First-principles data

the Bethe-Salpeter equation (on r²SCAN's bands) run on ScRh(BO3)2 (R-3) finished: Bethe-Salpeter binding energy Eb of the first singlet exciton = 1.813 eV, first bright exciton energy above S1 = 1527 meV, energy of the first non-dark singlet exciton relative to the lowest singlet = 1392 meV, first bright exciton's total oscillator strength = 0.13 per nm³, first bright exciton's oscillator strength in its most strongly absorbed polarisation = 0.2 per nm³, exciton singlet–triplet splitting = 525.6 meV
the Bethe-Salpeter equation (on r²SCAN's bands) run on cubic K4TaSe4F (P-43m, cubic), gap: HSE06 finished: Bethe-Salpeter binding energy Eb of the first singlet exciton = 1.745 eV, first bright exciton energy above S1 = 252 meV, energy of the first non-dark singlet exciton relative to the lowest singlet = 252 meV, first bright exciton's total oscillator strength = 0.61 per nm³, first bright exciton's oscillator strength in its most strongly absorbed polarisation = 0.6 per nm³, exciton singlet–triplet splitting = 285.0 meV
the Bethe-Salpeter equation (on r²SCAN's bands) run on zircon-type NbBO4 finished: Bethe-Salpeter binding energy Eb of the first singlet exciton = 0.525 eV, first bright exciton energy above S1 = 0.000 meV, first bright exciton's total oscillator strength = 0.40 per nm³, exciton singlet–triplet splitting = 96.6 meV
the Bethe-Salpeter equation (on r²SCAN's bands) run on NaSbO2 (C2/c) finished: Bethe-Salpeter binding energy Eb of the first singlet exciton = 0.260 eV, energy of the first non-dark singlet exciton relative to the lowest singlet = 151 meV, exciton singlet–triplet splitting = 73.6 meV
the Bethe-Salpeter equation (on r²SCAN's bands) run on orthorhombic Rb2SnO2 (P212121, orthorhombic) finished: Bethe-Salpeter binding energy Eb of the first singlet exciton = 0.631 eV, first bright exciton energy above S1 = 0.000 meV, energy of the first non-dark singlet exciton relative to the lowest singlet = 0.000 meV, first bright exciton's total oscillator strength = 1.03 per nm³, first bright exciton's oscillator strength in its most strongly absorbed polarisation = 3.1 per nm³, exciton singlet–triplet splitting = 512.5 meV
the Bethe-Salpeter equation (on r²SCAN's bands) run on antifluorite rubidium oxide (Fm-3m, cubic) finished: Bethe-Salpeter binding energy Eb of the first singlet exciton = 0.620 eV, energy of the first non-dark singlet exciton relative to the lowest singlet = 0.000 meV
the Bethe-Salpeter equation (on r²SCAN's bands) run on BOF (Pca21), gap: G0W0 finished: Bethe-Salpeter binding energy Eb of the first singlet exciton = 1.571 eV, energy of the first non-dark singlet exciton relative to the lowest singlet = 0.000 meV, exciton singlet–triplet splitting = 414.6 meV
the Bethe-Salpeter equation (on r²SCAN's bands) run on rhombohedral NaAg(NO3)2 (R-3, rhombohedral) finished: Bethe-Salpeter binding energy Eb of the first singlet exciton = 2.245 eV, first bright exciton energy above S1 = 1019 meV, first bright exciton's total oscillator strength = 1.81 per nm³, first bright exciton's oscillator strength in its most strongly absorbed polarisation = 2.7 per nm³, exciton singlet–triplet splitting = 367.5 meV
the Bethe-Salpeter equation (on r²SCAN's bands) run on trigonal Li2AlO2F (P-3m1, trigonal), gap: G0W0 finished: Bethe-Salpeter binding energy Eb of the first singlet exciton = 1.037 eV, first bright exciton energy above S1 = 0.000 meV, energy of the first non-dark singlet exciton relative to the lowest singlet = 0.000 meV, first bright exciton's total oscillator strength = 9.87 per nm³, first bright exciton's oscillator strength in its most strongly absorbed polarisation = 14.8 per nm³, exciton singlet–triplet splitting = 208.6 meV
the Bethe-Salpeter equation (on r²SCAN's bands) run on 1T-zirconium disulfide finished: Bethe-Salpeter binding energy Eb of the first singlet exciton = 0.276 eV, first bright exciton energy above S1 = 0.000 meV, first bright exciton's total oscillator strength = 0.48 per nm³, first bright exciton's oscillator strength in its most strongly absorbed polarisation = 0.7 per nm³, exciton singlet–triplet splitting = 41.8 meV
the Bethe-Salpeter equation (on r²SCAN's bands) run on triclinic WOSCl6 (P1, triclinic) finished: Bethe-Salpeter binding energy Eb of the first singlet exciton = 0.512 eV, first bright exciton energy above S1 = 0.000 meV, first bright exciton's total oscillator strength = 0.17 per nm³, first bright exciton's oscillator strength in its most strongly absorbed polarisation = 0.5 per nm³, exciton singlet–triplet splitting = 206.0 meV
the Bethe-Salpeter equation (on r²SCAN's bands) run on monoclinic rubidium tantalate, gap: G0W0 finished: Bethe-Salpeter binding energy Eb of the first singlet exciton = 1.293 eV, first bright exciton energy above S1 = 419 meV, energy of the first non-dark singlet exciton relative to the lowest singlet = 224 meV, first bright exciton's total oscillator strength = 0.58 per nm³, first bright exciton's oscillator strength in its most strongly absorbed polarisation = 1.7 per nm³, exciton singlet–triplet splitting = 135.7 meV
the Bethe-Salpeter equation (on r²SCAN's bands) run on K5Br7 (C2/m) finished: Bethe-Salpeter binding energy Eb of the first singlet exciton = 1.797 eV, exciton singlet–triplet splitting = 602.6 meV
the Bethe-Salpeter equation (on r²SCAN's bands) run on orthorhombic GeSO4 (Pnma, orthorhombic), gap: G0W0 finished: Bethe-Salpeter binding energy Eb of the first singlet exciton = 0.963 eV, first bright exciton energy above S1 = 116 meV, energy of the first non-dark singlet exciton relative to the lowest singlet = 116 meV, first bright exciton's total oscillator strength = 2.40 per nm³, first bright exciton's oscillator strength in its most strongly absorbed polarisation = 7.2 per nm³, exciton singlet–triplet splitting = 1386.2 meV
the Bethe-Salpeter equation (on r²SCAN's bands) run on CeTh2O6 (P-3m1) finished: Bethe-Salpeter binding energy Eb of the first singlet exciton = 0.660 eV, first bright exciton energy above S1 = 17 meV, first bright exciton's total oscillator strength = 0.46 per nm³, exciton singlet–triplet splitting = 111.2 meV
the Bethe-Salpeter equation (on r²SCAN's bands) run on HgAlF4 (P-1) finished: Bethe-Salpeter binding energy Eb of the first singlet exciton = 1.556 eV, first bright exciton energy above S1 = 0.000 meV, energy of the first non-dark singlet exciton relative to the lowest singlet = 0.000 meV, first bright exciton's total oscillator strength = 3.63 per nm³, first bright exciton's oscillator strength in its most strongly absorbed polarisation = 10.9 per nm³, exciton singlet–triplet splitting = 1170.3 meV
the Bethe-Salpeter equation (on r²SCAN's bands) run on CaCl2 (R-3m) finished: Bethe-Salpeter binding energy Eb of the first singlet exciton = 1.486 eV, first bright exciton energy above S1 = 0.000 meV, first bright exciton's total oscillator strength = 1.03 per nm³, exciton singlet–triplet splitting = 185.4 meV
the Bethe-Salpeter equation (on r²SCAN's bands) run on CsRbLi6S4 (Cm), gap: G0W0 finished: Bethe-Salpeter binding energy Eb of the first singlet exciton = 0.561 eV, energy of the first non-dark singlet exciton relative to the lowest singlet = 0.000 meV, exciton singlet–triplet splitting = 106.1 meV
the Bethe-Salpeter equation (on r²SCAN's bands) run on tetragonal CeThO4 (P4/mmm, tetragonal) finished: Bethe-Salpeter binding energy Eb of the first singlet exciton = 0.484 eV, first bright exciton energy above S1 = 96 meV, first bright exciton's total oscillator strength = 0.59 per nm³, first bright exciton's oscillator strength in its most strongly absorbed polarisation = 0.9 per nm³, exciton singlet–triplet splitting = 14.2 meV
the Bethe-Salpeter equation (on r²SCAN's bands) run on rock-salt sodium hydride finished: Bethe-Salpeter binding energy Eb of the first singlet exciton = 1.367 eV, first bright exciton energy above S1 = 0.000 meV, first bright exciton's total oscillator strength = 40.87 per nm³, first bright exciton's oscillator strength in its most strongly absorbed polarisation = 40.9 per nm³, exciton singlet–triplet splitting = 544.2 meV
the Bethe-Salpeter equation (on r²SCAN's bands) run on orthorhombic Al2SnO4 (Ama2, orthorhombic) finished: Bethe-Salpeter binding energy Eb of the first singlet exciton = 0.691 eV, first bright exciton energy above S1 = 0.000 meV, energy of the first non-dark singlet exciton relative to the lowest singlet = 0.000 meV, first bright exciton's total oscillator strength = 3.00 per nm³, first bright exciton's oscillator strength in its most strongly absorbed polarisation = 9.0 per nm³, exciton singlet–triplet splitting = 928.5 meV
the Bethe-Salpeter equation (on r²SCAN's bands) run on K2Ti2O5·2H2O (C2/m) finished: Bethe-Salpeter binding energy Eb of the first singlet exciton = 1.678 eV, first bright exciton energy above S1 = 369 meV, energy of the first non-dark singlet exciton relative to the lowest singlet = 0.000 meV, first bright exciton's total oscillator strength = 1.04 per nm³, first bright exciton's oscillator strength in its most strongly absorbed polarisation = 3.1 per nm³, exciton singlet–triplet splitting = 28.9 meV
the Bethe-Salpeter equation (on r²SCAN's bands) run on cubic ordered KBr0.75Cl0.25 (Pm-3m, cubic) finished: Bethe-Salpeter binding energy Eb of the first singlet exciton = 0.990 eV, first bright exciton energy above S1 = 0.000 meV, energy of the first non-dark singlet exciton relative to the lowest singlet = 0.000 meV, first bright exciton's total oscillator strength = 8.40 per nm³, first bright exciton's oscillator strength in its most strongly absorbed polarisation = 8.4 per nm³, exciton singlet–triplet splitting = 154.8 meV
the Bethe-Salpeter equation (on r²SCAN's bands) run on Li3GaAl2O6 (Pna21) finished: Bethe-Salpeter binding energy Eb of the first singlet exciton = 0.737 eV